Computed values

- Ti2Mo4In [Pnma, no. 62]: r2SCAN meta-GGA volume 16.4 Å³ per atom
- Tl8Al4Si2Te3Se11 [P1]: HSE06 hybrid DFT calculated least direct gap 1.32 eV, calculated band gap with spin-orbit coupling 1.08 eV
- Hf2HgBBi2 [C2/m, no. 12]: GGA-PBEsol energy of formation -0.35 eV per atom
- Na3Li12MgTiV15O48 [P1, no. 1], non-spin-polarized: r2SCAN meta-GGA volume 12.2 Å³ per atom
- YCuF4 [I41/a]: r2SCAN meta-GGA density 4.81 g/cm³, energy above competing phases 151 meV/atom, cohesive energy 5.20 eV/atom
- GdAg14Cd6InSn6Te14Se14 [P1, no. 1]: r2SCAN+rVV10 bulk modulus 42 GPa
- orthorhombic YFeO3 [Pnma], ion: Cu, by: interstitial, directions: 1: r2SCAN+U (on a learned potential's structures, which DFT didn't relax again where its forces were small, with any size correction from that potential's own relaxations) migration barrier for interstitial Cu along the easiest path 0.67 eV
- ZnAl2GeAs4 [P-42m, no. 111]: r2SCAN meta-GGA bulk modulus 73 GPa
- Al6O [P3m1, no. 156]: r2SCAN+rVV10 energy of formation -0.71 eV per atom
- ordered MgHf0.5Ti0.5O3 [R3, no. 146]: DD-r2SCANH with spin-orbit coupling excess of the least direct gap over the band gap by DD-r2SCANH 0.03 eV
- Zr3InN [Cmcm, no. 63]: r2SCAN+rVV10 density 7.28 g/cm³, energy above competing phases -52 meV/atom, cohesive energy 6.17 eV/atom, states at Fermi level 0.49 per eV per atom
- BeZr4Ta2Br12 [P-1], (110) surface: r2SCAN+rVV10 surface energy 0.23 J/m²